crystal & space group & system & functional & remark & result \\
\hline
trigonal V6C5 & - & - & rev-vdW-DF2 & - & top of the phonon spectrum, neglecting LO/TO splitting 807 1/cm; zero-point energy 0.084 eV per atom; phonon entropy at 298 K per mole of formula units 144.5 J/(mol K) \\
CO* on C-precovered Ir(111), 3.9 C nm⁻² & - & slab cell with a surface area of 1.03 nm² & rev-vdW-DF2 & this method missed its lab check on clean surfaces; the search may have missed a lower arrangement of the layer & E_ads (negative if bound) -2.04 eV; adsorption energy difference from the bare surface (positive if weaker) 0.14 eV \\
one additional H atom incorporated in an amorphous Ta50N32O18 matrix & - & one cell, most stable site, distances to neighboring Ta atoms 2.00, 2.03 and 2.03 Å, without ZPE correction & r2SCAN & not checked against measurements; a learned potential made the glass & solution energy per atom at the most stable site relative to H2 gas -0.72 eV \\
4H-SiC & P63mc & Be on C's site, on the quasi-cubic site of C, net spin 1 μB at charge +3 and 0 μB at charge +2 & DD-r2SCAN & it has rearranged away from the named sites; a lower electronic state was found; such values missed their lab check & emission linewidth at 0 K for electron capture by the +3 charge state 0.41 eV \\
gaseous SiH(NHtBu) & - & name: (tert-butylamido)hydridosilicon & ωB97M-V without VV10//ωB97X-D3(BJ) & not checked against measurements & mean static electronic polarizability volume α′ 13.8 Å³ \\
clean (110) surface of NiAl & - & B atom (bonded to 3 Cl, and to Ni of the surface) of intact adsorbed BCl3, areal coverage of 1.08 per square nanometer & r2SCAN+rVV10 & - & length of the shortest boron–chlorine bond 1.82 Å; maximum bond distance r_max(B–Cl) 1.99 Å; B(adsorbate)-Ni(surface) bond distance 2.02 Å; perpendicular height above the outermost heavy atom of the adsorbate-free substrate 1.9 Å \\
c-silicon & - & vanadium interstitial, at the global minimum of its migration energy profile & PBEsol & the same calculation in r2SCAN missed its lab check & principal value of the isotropic elastic dipole tensor, P, for q = +2 and EF = E_VBM (positive = expansive) 3.0 eV \\
H-covered GaN(0001), with one In atom in the nearest like top site that isn't bonded to the site & - & reaction H* + H* → H2(g) (recombinative desorption) at two neighbouring top atoms (Ga-H and Ga-H), 0.75 ML H coverage, 1.05 nm² surface cell & HSE06-D3(BJ)//r2SCAN+rVV10 & not checked against measurements & reaction energy including product desorption 2.57 eV \\
γ-TiCu & P4/nmm & Fuchs–Sondheimer p = 0, no grain-boundary scattering, averaged over orientations & PBEsol + a Boltzmann size-effect model & not checked against measurements; its bulk resistivity comes from a calculation that missed its lab check & film resistivity ρ at t = 5 nm, T = 295 K 27.0 uOhm cm; film resistivity ρ at t = 10 nm, T = 295 K 21.7 uOhm cm; film resistivity ρ at t = 20 nm, T = 295 K 19.0 uOhm cm; film resistivity ρ at t = 50 nm, T = 295 K 17.5 uOhm cm \\
splitting of chemisorbed SiH2Cl2 into adsorbed SiH2Cl and a chlorine adatom on Si-terminated NiSi2(111) & - & - & harmonic transition-state theory on RPBE//rev-vdW-DF2 & - & log10 of the reverse rate coefficient in s⁻¹ per surface site at 300 °C, for unit coverages of the reacting species -1.4; log10 γ at 300 °C, γ = reaction probability per gas-surface collision -12.8 \\
interstitial H at the coincidence interface of C54 TiSi2(001) with Ru(0001) & - & most stable site, one solute atom per 0.79 nm², matched at 1:3 surface cells, rotated by 29.9°, Ru strained by 2% and 1.4%, with a the shortest axis and c the longest & r2SCAN & an idealized interface, with no sites tried inside the Ru & r_min(H–Si) measured from the solute 1.79 Å; r_min(H–Ti) measured from the solute 1.81 Å; q_Bader of the H solute -0.67 e; H solute Voronoi volume 8.1 Å³ \\
amorphous In-Ga-O with In:Ga = 2:1 & - & O atom (bonded to 3 In; 2.55 Å from the defect) at interstitial H (charge -1; as H on metal; nearest metals In at 1.8 Å, In at 2.2 Å, In at 2.5 Å, In at 3.0 Å and In at 3.2 Å) & HSE06 on r2SCAN geometries & such values missed their lab check; a learned potential made the glass; usually not the lowest form at this charge; includes a lasting rearrangement of the glass & ¹⁷O quadrupolar coupling constant C_Q -5.20 MHz \\
Mo(OH)F4(ads) → MoF4(ads) + OH(ads) on Mo(110) & - & - & harmonic transition-state theory on RPBE//rev-vdW-DF2 & - & log10 of the forward rate constant in s⁻¹ at 200 °C 12.4; log10 of the forward rate constant in s⁻¹ at 300 °C 12.5; log10 of the forward rate constant in s⁻¹ at 400 °C 12.6; log10 of the reverse rate coefficient in s⁻¹ per surface site at 300 °C, for unit coverages of the reacting species 7.5 \\
OH⁻ attack on Si(OH)F2-H in water leading to Si–H cleavage & - & associative pathway, 3 additional explicit waters, etchant concentration 1 mol/L & ωB97M-V/SMD//B3LYP-D4 & this method missed its lab check & gas-phase electronic contribution to the activation free energy at 25 °C 84.8 kJ mol⁻¹; continuum solvation correction ΔΔG_solv to the free-energy barrier at 25 °C 12.6 kJ mol⁻¹; zero-point component ΔE_ZPE of the Gibbs activation energy at 25 °C -19.1 kJ mol⁻¹; thermal enthalpy component of the free energy barrier at 25 °C 0.8 kJ mol⁻¹; −TΔS‡ at 25 °C -5.0 kJ mol⁻¹ \\
gaseous IrOBr2 & - & name: dibromooxoiridium & ωB97M-V//ωB97X-D3(BJ) & - & Ir 5d character of the orbital vacated on vertical ionization 53 %; O 2p character of the orbital vacated on vertical ionization 34 %; Br 4p character of the orbital vacated on vertical ionization 12 %; root-mean-square radius of the orbital emptied on vertical ionisation 1.6 Å \\
amorphous InGaZnO4 & - & O atom (bonded to 3 Ga; 2.42 Å from the defect) at an O vacancy holding one H (charge -1; as H on metal; the missing O was bonded to 1 In, 2 Ga and 1 Zn; nearest metals Ga at 2.0 Å, Zn at 2.0 Å, Ga at 2.2 Å, In at 2.4 Å and Zn at 3.3 Å) & r2SCAN & not checked against measurements; a learned potential made the glass; it may ionize in a larger cell; metals trap two of the electrons, and in HSE06 such forms are almost never as stable as charge +1; without the cell's charged background, about 0.2 eV higher per unit of positive charge; with the core hole its sign may differ & initial-state O 1s core-level shift (CLS) from the mean O binding energy in the defect-free film 0.66 eV; initial-state O 1s core-level binding energy shift relative to the same atom in the defect-free structure -0.07 eV \\
wet-etch step in which acid hydrolysis with H3O⁺(aq) breaks the B-O bond of B(OH)2-OSi(OH)3 (model cluster for borosilicate glass) & - & no further explicit waters, etchant at 1 mol/L, associative path & r2SCAN-D4/SMD//B3LYP-D4 & this method missed its lab check; with so few waters the separated reactants lie too high, so the etchant seems too reactive & ΔGRC relative to isolated reactants (T = 25 °C) -15.9 kJ mol⁻¹; Gibbs free energy of the first transition state (B-O bond formation) relative to the separated reactants at 25 °C 67.6 kJ mol⁻¹; ΔGIM relative to the sum of the isolated reactants (adduct intermediate, T = 25 °C) 50.6 kJ mol⁻¹; G_rel of the product complex (25 °C, reference: infinitely separated reactants) 10.0 kJ mol⁻¹ \\
adsorbed layer of F atoms on Al-terminated RuAl(100) & - & slab cell with a surface area of 1.07 nm² & r2SCAN+rVV10//rev-vdW-DF2 & not checked against measurements; the surface itself rearranges; may be too high, as it was run without spin & adlayer formation energy per adsorbate at 11.2/nm², with gas-phase F2 as the reference state -4.46 eV; adlayer formation energy per adsorbate at 13.0/nm², with gas-phase F2 as the reference state -4.40 eV; adlayer formation energy per adsorbate at 14.9/nm², with gas-phase F2 as the reference state -4.34 eV \\
monoclinic hafnium oxide & P2_1/c & Hf-site Co (Co_Hf), charge +1, spin 1, about C1 symmetry, nucleus: Hf with 7 O at 2.03 to 2.24 Å, 3.11 Å from the atom with the most spin & PBEsol on HSE06 geometries & a lower, rearranged state exists; the ground state is unsure; another electronic state than HSE06's & atomic spin population (Voronoi partitioning) -0.003 electrons \\
clean Ru(0001) surface & - & reaction HfCl4 → HfCl3* + Cl* at a full inhibitor layer of bis(dimethylamino)dimethylsilane (bound by SiMe2(NMe2)2 → SiC6H17N2* + ½ H2; 1.9 per nm²), less one molecule per cell,, in-plane cell area 1.57 nm², pressure of the gas 10 Pa & transition-state theory on rev-vdW-DF2//r2SCAN+rVV10 & not checked against measurements; the product can fall back, so it assumes a further step that takes 1 s; with estimated vibrations & log10(net TOF / s⁻¹) at 150 °C, without competing reactions -2.0; log10(net TOF / s⁻¹) at 250 °C, without competing reactions -1.5; log10(net TOF / s⁻¹) at 350 °C, without competing reactions -1.2 \\
SiO2/4H-SiC(11-20) & - & mean line of the regular C atoms inside the 4H-SiC in a stack & PBEsol on HSE06 geometries & one small model of the interface & σ(ΔEB) over atoms for C 1s (initial state) 0.05 eV \\
bare W(110) & - & reaction HfCp(NMe2)3 → C11H22HfN3* + H* (by C-H scission; HfCp(NMe2)3 = (cyclopentadienyl)tris(dimethylamido)hafnium) at a full inhibitor layer of pyridine (bound by pyridine → C5H4N* + ½ H2; 4.7 per nm²), 1.48 nm² cell & r2SCAN+rVV10 & - & Bader net atomic charge of the reacting W at the saddle point 0.11 e; Bader net atomic charge of the reacting C at the saddle point 0.50 e; Bader net atomic charge of the reacting H at the saddle point -0.29 e \\
gaseous Zr(NH2) & - & name: amidozirconium & ωB97M-V//ωB97X-D3(BJ) & a ground state's spin is unsure & energy change on structural relaxation of the cation after vertical ionization -0.02 eV \\
gaseous PtBr2(CO)2 & - & name: dibromodicarbonylplatinum & binary-encounter-Bethe (BEB) theory on Hartree-Fock orbitals with an ωB97M-V threshold & not checked against measurements; Hartree-Fock's electronic state may differ from DFT's & σ_ion (total, electron impact, 70 eV) 17.7 Å²; σ_ion (total, electron impact, 100 eV) 17.3 Å²; σ_ion (total, electron impact, 200 eV) 13.9 Å²; σ_ion (total, electron impact, 500 eV) 8.26 Å²; σ_ion (total, electron impact, 1000 eV) 5.04 Å² \\
tungstenite (tungsten disulfide) & P6_3/mmc & W-site Ru (Ru_W) & DD-RSH-CAM & less sure for a partly filled d or f shell; a lower state may be missing & E(0/-) - E_VBM 1.29 eV; E_CBM - E(0/-) 0.33 eV \\
the aqueous cleavage of the Si-N bond of Si(OSiH3)(NH2)2-NHSiH3 (a cluster model of silicon oxynitride) by F⁻ & - & 3 further explicit waters, etchant at 1 mol/L, associative path & ωB97M-V/SMD//B3LYP-D4 & this method missed its lab check; ωB97M-V's Si-N barriers are far below those from measured etch rates & overall free-energy barrier ΔG‡ (25 °C, largest climb from the reactants or any earlier minimum) 75.7 kJ mol⁻¹; log10 of the pseudo-first-order Eyring rate constant per bond in s⁻¹ at 25 °C and 1 mol/L etchant -0.5; log_10 of the per-bond second-order Eyring rate constant (M⁻¹ s⁻¹) at 25 °C in the dilute limit -0.5 \\
gaseous ZnMe(iBu) & - & name: isobutyl(methyl)zinc & r2SCAN-D4//ωB97X-D3(BJ) & not checked against measurements & adiabatic ionization potential 8.07 eV \\
formation of Mo(HCOO)(OH)F2 from MoO2F2 and HCHO via gas-phase addition & - & - & transition-state theory with Eckart tunneling on PW6B95-D3(BJ)//ωB97X-D3(BJ) & not checked against measurements; needs a change of spin, so may be far slower; may be far slower at low pressure & decadic logarithm of the infinite-pressure rate coefficient in cm³ s⁻¹ molecule⁻¹ for the singlet route at 100 °C -38.9; decadic logarithm of the infinite-pressure rate coefficient in cm³ s⁻¹ molecule⁻¹ for the singlet route at 200 °C -34.3; decadic logarithm of the infinite-pressure rate coefficient in cm³ s⁻¹ molecule⁻¹ for the singlet route at 300 °C -31.1; decadic logarithm of the infinite-pressure rate coefficient in cm³ s⁻¹ molecule⁻¹ for the singlet route at 400 °C -28.7 \\
BMe3 adsorbed on bare anatase TiO2(101) & - & undissociated, 0.86 molecules/nm² & rev-vdW-DF2//r2SCAN+rVV10 & not checked against measurements & adsorption energy E_ads (negative = exothermic) -0.48 eV \\
gaseous AlBr2Cl & - & p = 10 Pa, p(N2) = 100 Pa & unimolecular rate theory on PBE0-D3(BJ) & the same calculation in ωB97M-V missed its lab check on main-group rates & log10 of the upper limit to the total single-step unimolecular decomposition rate in s⁻¹ at 100 °C -41.4; log10 of the upper limit to the total single-step unimolecular decomposition rate in s⁻¹ at 200 °C -29.9; log10 of the upper limit to the total single-step unimolecular decomposition rate in s⁻¹ at 300 °C -22.6; log10 of the upper limit to the total single-step unimolecular decomposition rate in s⁻¹ at 400 °C -17.5 \\
a-SiO2 (4.1 OH/nm²) & - & bis(ethylcyclopentadienyl)ruthenium adsorbed on a full inhibitor layer of HCOOH (bound by HCOOH + OH* → CHO2* + H2O; 4.1 per nm²), in-plane cell area 1.45 nm² & ωB97M-V//r2SCAN+rVV10 & not checked against measurements; one patch of a glass that a learned potential made; the slab has a lower form & molecular E_ads, negative for exothermic adsorption -0.95 eV \\
W substituting for Ir at the Σ3 (111)[1-10] symmetric tilt grain boundary in CsCl-type IrAl & - & one solute atom per 0.62 nm² & RPBE & not checked against measurements; the fracture surfaces are metastable & Rice-Wang change in work of separation per solute atom, solute at its most stable site on either fracture surface (negative if embrittling) -1.12 eV \\